Simulation summary

Σ7 (111) twist grain boundary in fcc Ag by r2SCAN → shortest Ag-Ag distance 2.70 Å